Simulation summary

| Crystal | System | Method | Remark | Result |
|---|---|---|---|---|
| hydroxylated α-cristobalite SiO2(101) (single silanols, 4.9 OH/nm²) | N atom (in C6H20InN3; bonded to H, 2 C and In; donating an H bond to O; one of 2 alike) of reacted In(NMe2)3 (turned into C6H20InN3 (with H2 from the slab, on O)), surface coverage 0.61 nm⁻² | r2SCAN ΔSCF on r2SCAN+rVV10 geometries | its lab check passed, but had no case like this; other products may be lower | N 1s core-level binding energy (CLBE, from the surface's pre-adsorption vacuum level, aligned to one measured peak) 406.12 eV |
| β-Si3N4(0001) with 6.0 NH2 and 6.0 NH per nm² | surface N atom (bonded to 2 H, and to Si of the adsorbate; accepting an H bond from N, donating an H bond to N; 1.0 Å above the adsorbate-free surface's top heavy atom) beside reacted SiF2 (turned into F2H2NSi (with NH2 from the slab, on Si)), coverage 0.67 per nm² | HSE06 ΔSCF on r2SCAN+rVV10 geometries | its lab check passed, but had no case like this; other products may be lower | N 1s core-level binding energy (CLBE, from the surface's pre-adsorption vacuum level, aligned to one measured peak) 402.63 eV; E_B(N 1s) − E_B(substrate N 1s) 2.20 eV |